First-principles data

r2SCAN gives ScHfAg (space group Pnma, No. 62) a lattice constant a of 6.390 Å, a lattice constant b of 3.191 Å, a lattice constant c of 12.26 Å, a density of 8.804 g/cm³, a mean distance to the nearest neighbour of 2.986 Å and a shortest distance between two atoms of 2.967 Å.